optB88-vdW run on GaRhV6 (space group Pm-3), neutral Vac_Rh, 32-atom cell, μi = μi(pure element) (remark: doubtful: it includes the strain energy of another functional's geometry) finished: defect formation energy = 4.14 eV
GGA-PBEsol run on CuO (space group P42/mmc), neutral O vacancy, under +1.5% of biaxial strain in the (001) plane, 32-atom cell, Cu-rich finished: defect formation energy = 0.91 eV
HSE run on Al3InN4 (space group Pm), neutral V_N (site 6 of 8), 32-atom cell, μi = μi(pure element) (remark: doubtful: it includes the strain energy of another functional's geometry) finished: defect formation energy = 5.08 eV
r2SCAN+SOC run on Zr8CO3 (space group C2/m), neutral V_Zr (site 1 of 3), 36-atom cell, μi = μi(pure element) (remark: doubtful: it includes the strain energy of another functional's geometry) finished: defect formation energy = 3.49 eV
SG4 run on Ti2TaSi3 (space group P2/m), neutral V_Ta, 36-atom cell, μi = μi(pure element) (remark: doubtful: it includes the strain energy of another functional's geometry) finished: defect formation energy = 2.02 eV
r²SCAN run on Mo2W5 (space group R-3m), neutral V_W (next to 4 Mo and 4 W), W-rich limit, 28-atom supercell finished: defect formation energy = 3.51 eV
GGA-PBEsol run on Ga8As5Sb3 (space group P-4), neutral Ga-on-Sb antisite (site 1 of 2), 32-atom cell, from the pure elements (remark: doubtful) finished: defect formation energy = 1.21 eV
optB88-vdW run on Zn2CuPt2Ti2Mg (space group P-4m2), neutral V_Pt (8-fold site), 32-atom cell, μi = μi(pure element) (remark: doubtful: it includes the strain energy of another functional's geometry) finished: defect formation energy = 3.11 eV
OFR2 run on Cu7Ge (space group Fm-3m), neutral Cu vacancy (next to 12 Cu), 32-atom cell, Ge-rich (remark: doubtful: it includes the strain energy of another functional's geometry) finished: defect formation energy = 0.91 eV
r2SCAN+SOC run on Mo5V3 (space group Im-3m), neutral Vac_Mo (next to 8 Mo), Mo-rich limit, 32-atom supercell (remark: doubtful: the cell, or its vacuum, may be too small for this result) finished: defect formation energy = 3.77 eV
MACE-MPA-0+D3(BJ) (machine-learned potential) run on CsBC4N4 (space group C2/c), neutral V_C, 40-atom cell, μi = μi(pure element) finished: defect formation energy = 2.16 eV
PET-OMAD-S (machine-learned potential) run on MoNbN2 (space group Pmma), neutral V_Nb, 32-atom cell, μi = μi(pure element) finished: defect formation energy = 2.74 eV
r2SCAN+rVV10 run on CuNiRu (space group P3m1), neutral Ni_Cu, 27-atom cell, μi = μi(pure element) finished: defect formation energy = 0.02 eV
r²SCAN run on Ba8Pt2Pd3 (space group C2/m), neutral Pd-on-Pt antisite, 26-atom cell, from the pure elements finished: defect formation energy = 0.75 eV
r²SCAN run on Al5Ga3P5As3 (space group Cm), neutral V_P (site 4 of 5), 32-atom cell, μi = μi(pure element) finished: defect formation energy = 4.49 eV
GGA-PBEsol run on BeB2C2 (space group Pmmn), neutral Li interstitial, 40-atom cell, from the pure elements finished: defect formation energy = -0.08 eV
HSE run on Ru2NbZr (space group P4/mmm), neutral Ru_Zr, 32-atom cell, μi = μi(pure element) (remark: doubtful: it includes the strain energy of another functional's geometry) finished: defect formation energy = 0.40 eV
r²SCAN run on Ge11Si5 (space group P3m1), neutral V_Ge (site 11 of 11), Si-rich limit, 48-atom supercell finished: defect formation energy = 2.79 eV
r²SCAN run on Ir, neutral Ir_i, 27-atom cell, μi = μi(pure element) finished: defect formation energy = 11.34 eV
r²SCAN run on MgLaPtGe2 (space group I-4m2), neutral Ge vacancy, 25-atom cell, from the pure elements finished: defect formation energy = 1.37 eV
r²SCAN run on SnGe7 (space group Pm), neutral V_Ge (site 9 of 14), Ge-rich limit, 32-atom supercell (remark: doubtful: a label or description may not fit the structure that was computed) finished: defect formation energy = 1.77 eV
r2SCAN+SOC run on AlGa3N2As2 (space group Pm), neutral V_Al, 32-atom cell, μi = μi(pure element) (remark: doubtful: it includes the strain energy of another functional's geometry) finished: defect formation energy = 1.47 eV
r²SCAN run on NaAlH4 (space group I41/a), neutral H vacancy, 60-atom cell, from the pure elements finished: defect formation energy = 1.42 eV
r²SCAN run on CuCo2Ru (space group P4/mmm), neutral V_Co, 32-atom cell, μi = μi(pure element) finished: defect formation energy = 1.90 eV
HSE run on Cs4Sb2O5 (space group Cm), neutral V_O (3-fold site), 44-atom cell, μi = μi(pure element) (remark: doubtful: it includes the strain energy of another functional's geometry) finished: defect formation energy = 3.26 eV
r²SCAN run on ZnCN2 (space group R-3m), neutral C_N, 32-atom cell, μi = μi(pure element) (remark: doubtful) finished: defect formation energy = 3.08 eV
GGA-PBEsol run on SnInNi3Se2 (space group R-3m), neutral Sn_Ni, 28-atom cell, μi = μi(pure element) finished: defect formation energy = 2.39 eV
PET-MAD-S 1.6 (machine-learned potential) run on Al6Ga3Zn2 (space group R-3m), neutral V_Zn, 44-atom cell, μi = μi(pure element) finished: defect formation energy = 0.46 eV
GGA-PBEsol run on Co5Ir (space group Cm), neutral V_Co (site 2 of 5), Co-rich limit, 36-atom supercell finished: defect formation energy = 2.23 eV
PET-OMAD-S (machine-learned potential) run on Bi2Zr6Mg (space group P31m), neutral Mg_i, 27-atom cell, μi = μi(pure element) finished: defect formation energy = 2.49 eV
PET-OMat-S (machine-learned potential) run on ZrHf3Sb2As2 (space group P3m1), neutral As_i, 32-atom cell, μi = μi(pure element) finished: defect formation energy = 2.47 eV
MACE-MPA-0 (machine-learned potential) run on Ir5CrMo2 (space group Amm2), neutral C_i, 32-atom cell, μi = μi(pure element) finished: defect formation energy = 1.49 eV